{"formula": "NaBH4", "sg": "P42/nmc", "case": "(001) surface, 5.8 Å film", "xc": "r2SCAN", "computed energy band gap [eV]": 6.6}